We ran r²SCAN on stannite ZnCu2SiTe4 (pressure: 1.5 GPa) and found that its lowest optical-branch frequency at the BZ center (negative for an imaginary mode) is 55.07 cm^-1.
We ran PET-OMat-S+D3(BJ) (machine-learned potential) on zincblende gallium antimonide [F-43m] (+1.5% isotropic strain within the (110) plane) and found that its strain energy per atom is 4.396 meV atom⁻¹ and its mean in-plane normal stress in the tension-positive convention is 1.580 GPa.
When Sn4Ag2Pd [R-3m] is calculated with SevenNet-0 (machine-learned potential), the ΔHf is -0.17 eV/atom.
We ran r²SCAN on Sn2Al2Se3S [Fmm2] (uniaxial strain ε = -1.5% along [010]) (remark: without LO-TO splitting) and found that its highest optical phonon frequency at Γ is 447 cm^-1.
When Ag2NaCl3 [Immm] is calculated with GAM, the ΔHf is -0.95 eV/atom.
When PdGeS4 [C2/m] is calculated with r2SCAN+D3(BJ), the ΔHf is -0.40 eV/atom.
We ran SevenNet-l3i5 (machine-learned potential) on Rh2FeSb [I4/mmm] and found that its volume per atom is 15.2 Å³/atom.
When W2NbZrGe2 [P4mm] is calculated with HSEsol, the computed band gap is 0.00 eV.
When Zr3C2 [P-3m1] is calculated with LDA, the electronic DOS in a window of about ±0.2 eV centered on the Fermi energy is 0.478 states/eV per atom.
We ran vdW-DF3-opt1 on CdKP [P63/mmc] and found that its lowest optical-branch frequency at the BZ center (negative for an imaginary mode) is 51.14 cm^-1.
We ran HSE06+D3(BJ) on Hf4Te3Se [I4mm] (remark: doubtful: it relaxed to a cell whose proportions differ from the given one's by over 8%) and found that its volume per atom is 21.3 Å³/atom.
When Cd4SSe3 [Pm] ((001)-plane biaxial strain: +1.6%, cell clamped out of plane) is calculated with LDA, the computed band gap is 0.46 eV.